Simulation summary

K2Se3 [Cmc21] by HSE06 with spin–orbit coupling → carrier concentration n = p in the undoped material at 900 K 2.5e+16 cm⁻³
SnTe2S6 [C2/m] by HSE06 with spin–orbit coupling → carrier concentration n = p in the undoped material at 600 K 2e+15 cm⁻³, carrier concentration n = p in the undoped material at 900 K 1.5e+17 cm⁻³
Bi2O2Se [I4/mmm] by HSE06 with spin–orbit coupling → carrier concentration n = p in the undoped material at 600 K 2e+16 cm⁻³, carrier concentration n = p in the undoped material at 900 K 5.6e+17 cm⁻³
Al2SiO [I-42d] by HSE06 with spin–orbit coupling → carrier concentration n = p in the undoped material at 300 K 5e+19 cm⁻³, carrier concentration n = p in the undoped material at 600 K 7.1e+19 cm⁻³, carrier concentration n = p in the undoped material at 900 K 1e+20 cm⁻³
PtSnSe4 [C2/m] by HSE06 with spin–orbit coupling → carrier concentration n = p in the undoped material at 600 K 3.9e+15 cm⁻³, carrier concentration n = p in the undoped material at 900 K 2.2e+17 cm⁻³
CaAuBi [F-43m] by r2SCAN with spin–orbit coupling (remark: The undoped crystal's own electrons and holes change the coefficient by 10 μV/K or more up to 10²⁰ per cm³ at 300 K, up to 10²⁰ at 600 K and up to 10²⁰ at 900 K, and the second set's often at heavier doping and lower temperature too. Those values, of which some even have their sign reversed, hang on the overlap, and on giving electrons and holes the same relaxation time. r2SCAN can close a real gap. HSE06 gives these bands no gap) → carrier concentration n = p in the undoped material at 300 K 2.4e+20 cm⁻³, carrier concentration n = p in the undoped material at 600 K 2.6e+20 cm⁻³, carrier concentration n = p in the undoped material at 900 K 2.9e+20 cm⁻³
rock-salt CaTe by r2SCAN with spin–orbit coupling → carrier concentration n = p in the undoped material at 900 K 2.8e+15 cm⁻³
InS [R-3m] by r2SCAN with spin–orbit coupling → carrier concentration n = p in the undoped material at 600 K 1.9e+14 cm⁻³, carrier concentration n = p in the undoped material at 900 K 1.8e+16 cm⁻³
Ga4SnSb2Se [I-42m] by HSE06 with spin–orbit coupling → carrier concentration n = p in the undoped material at 300 K 1.8e+13 cm⁻³, carrier concentration n = p in the undoped material at 600 K 3.1e+16 cm⁻³, carrier concentration n = p in the undoped material at 900 K 5.7e+17 cm⁻³
PdGeS [Pca21] by r2SCAN with spin–orbit coupling (remark: The undoped crystal's own electrons and holes change the coefficient by 10 μV/K or more up to 10¹⁸ per cm³ at 300 K, up to 10¹⁹ at 600 K and up to 10²⁰ at 900 K, and the second set's often at heavier doping and lower temperature too. Those values, of which some even have their sign reversed, hang on the gap, and on giving electrons and holes the same relaxation time. r2SCAN usually makes a gap too narrow. HSE06 gives these bands a gap of 0.46 eV) → carrier concentration n = p in the undoped material at 300 K 8.2e+16 cm⁻³, carrier concentration n = p in the undoped material at 600 K 3.6e+18 cm⁻³, carrier concentration n = p in the undoped material at 900 K 2e+19 cm⁻³
CuGeSiP3 [Cm] by r2SCAN with spin–orbit coupling (remark: The undoped crystal's own electrons and holes change the coefficient by 10 μV/K or more up to 10²⁰ per cm³ at 300 K, up to 10²⁰ at 600 K and up to 10²⁰ at 900 K, and the second set's often at heavier doping and lower temperature too. Those values, of which some even have their sign reversed, hang on the overlap, and on giving electrons and holes the same relaxation time. r2SCAN can close a real gap. HSE06 gives these bands a gap of 0.37 eV) → carrier concentration n = p in the undoped material at 300 K 3.9e+19 cm⁻³, carrier concentration n = p in the undoped material at 600 K 8.1e+19 cm⁻³, carrier concentration n = p in the undoped material at 900 K 1.4e+20 cm⁻³
TaS5 [P21/m] by r2SCAN with spin–orbit coupling (remark: The undoped crystal's own electrons and holes change the coefficient by 10 μV/K or more up to 10²¹ per cm³ at 300 K, up to 10²¹ at 600 K and up to 10²¹ at 900 K, and the second set's often at heavier doping and lower temperature too. Those values, of which some even have their sign reversed, hang on the overlap, and on giving electrons and holes the same relaxation time. r2SCAN can close a real gap. HSE06 gives these bands no gap) → carrier concentration n = p in the undoped material at 300 K 4.3e+21 cm⁻³, carrier concentration n = p in the undoped material at 600 K 4.3e+21 cm⁻³, carrier concentration n = p in the undoped material at 900 K 4.3e+21 cm⁻³
half-Heusler TaRhSn by r2SCAN with spin–orbit coupling (remark: The undoped crystal's own electrons and holes change the coefficient by 10 μV/K or more up to 10¹⁸ per cm³ at 900 K, and the second set's often at heavier doping and lower temperature too. Those values hang on the gap, and on giving electrons and holes the same relaxation time. HSE06 gives these bands a gap of 1.45 eV) → carrier concentration n = p in the undoped material at 600 K 2.6e+15 cm⁻³, carrier concentration n = p in the undoped material at 900 K 2.5e+17 cm⁻³
La3BiTe3 [R-3] by HSE06 with spin–orbit coupling → carrier concentration n = p in the undoped material at 300 K 1.2e+15 cm⁻³, carrier concentration n = p in the undoped material at 600 K 5e+17 cm⁻³, carrier concentration n = p in the undoped material at 900 K 5.7e+18 cm⁻³
La3SbO3 [C2/m] by HSE06 with spin–orbit coupling → carrier concentration n = p in the undoped material at 600 K 8.3e+14 cm⁻³, carrier concentration n = p in the undoped material at 900 K 1.1e+17 cm⁻³
PrAuGe [P63mc] by hybrid DFT (HSE06) → carrier concentration n = p in the undoped material at 300 K 7e+20 cm⁻³, carrier concentration n = p in the undoped material at 600 K 7.5e+20 cm⁻³, carrier concentration n = p in the undoped material at 900 K 8.4e+20 cm⁻³
LaCuS2 [P21/c] by r2SCAN with spin–orbit coupling → carrier concentration n = p in the undoped material at 900 K 9.4e+15 cm⁻³
ScNbS4 [C2/m] by HSE06 with spin–orbit coupling → carrier concentration n = p in the undoped material at 300 K 3.6e+16 cm⁻³, carrier concentration n = p in the undoped material at 600 K 2.9e+18 cm⁻³, carrier concentration n = p in the undoped material at 900 K 1.8e+19 cm⁻³
CuPtGaO4 [Imma] by HSE06 with spin–orbit coupling → carrier concentration n = p in the undoped material at 900 K 4.5e+16 cm⁻³
Ti2Pt2GaSb [I-42d] by r2SCAN with spin–orbit coupling (remark: The undoped crystal's own electrons and holes change the coefficient by 10 μV/K or more up to 10¹⁸ per cm³ at 600 K and up to 10¹⁹ at 900 K, and the second set's often at heavier doping and lower temperature too. Those values hang on the gap, and on giving electrons and holes the same relaxation time. HSE06 gives these bands a gap of 1.34 eV) → carrier concentration n = p in the undoped material at 600 K 9.1e+16 cm⁻³, carrier concentration n = p in the undoped material at 900 K 3.1e+18 cm⁻³
Na5NpO6 [C2/m] by r2SCAN with spin–orbit coupling (remark: The undoped crystal's own electrons and holes change the coefficient by 10 μV/K or more up to 10¹⁹ per cm³ at 900 K, and the second set's often at heavier doping and lower temperature too. Those values hang on the gap, and on giving electrons and holes the same relaxation time. r2SCAN usually makes a gap too narrow. HSE06 gives these bands a gap of 2.94 eV; The holes are so heavy that they may hop rather than move in bands, which the calculation assumes) → carrier concentration n = p in the undoped material at 600 K 6.2e+16 cm⁻³, carrier concentration n = p in the undoped material at 900 K 3.8e+18 cm⁻³
ordered Hg0.25Cd0.75S [P-43m] by HSE06 with spin–orbit coupling → carrier concentration n = p in the undoped material at 900 K 1.3e+15 cm⁻³
SbS [P-3m1] by HSE06 with spin–orbit coupling → carrier concentration n = p in the undoped material at 300 K 1.2e+19 cm⁻³, carrier concentration n = p in the undoped material at 600 K 3.6e+19 cm⁻³, carrier concentration n = p in the undoped material at 900 K 6.2e+19 cm⁻³
MoP2 [Cmc21] by HSE06 with spin–orbit coupling → carrier concentration n = p in the undoped material at 300 K 6.5e+20 cm⁻³, carrier concentration n = p in the undoped material at 600 K 6.8e+20 cm⁻³, carrier concentration n = p in the undoped material at 900 K 7.3e+20 cm⁻³